Simulation summary

TM gives the (110) surface plane of Cu1 Pt2 Ti1 (#123) (thickness t = 9.1 Å) a density of states within about 0.2 eV of the Fermi level of 0.399 states/eV per atom.
HSE12s predicts that the (100) surface plane of Ga2 La1 Pd1 Pt1 (#129) (thickness t = 8.6 Å) has a density of states within about 0.2 eV of the Fermi level of 0.546 states/eV per atom.
TASK gives Au3 Cu1 (#59) a density of states within about 0.2 eV of the Fermi level of 0.272 states/eV per atom.
DFT-r2SCAN gives Cr1 Rh3 (#221) a density of states within about 0.2 eV of the Fermi level of 0.980 states/eV per atom, a mean Fermi velocity of 5.115 10⁵ m/s, a spin polarisation near the Fermi level of 23.31 % and a largest spin moment on one atom of 2.804 μB.
BEEF-vdW predicts that the (11-20) surface of Ca3La2 (R-3m) (5.6 Å film) has a density of states within about 0.2 eV of the Fermi level of 1.669 states/eV per atom.
BEEF-vdW gives the (001) surface plane of Ir2 Ni1 O6 (#136) (thickness t = 9.2 Å) a density of states within about 0.2 eV of the Fermi level of 0.625 states/eV per atom, a spin polarisation near the Fermi level of 28.30 % and a largest spin moment on one atom of 1.077 μB.
r2SCAN+D3(BJ) gives Cu8 P1 (#139) a density of states within about 0.2 eV of the Fermi level of 0.303 states/eV per atom.
r2SCAN+SOC gives the (001) surface plane of Au1 La2 (#62) (thickness t = 14.1 Å) a density of states within about 0.2 eV of the Fermi level of 1.032 states/eV per atom.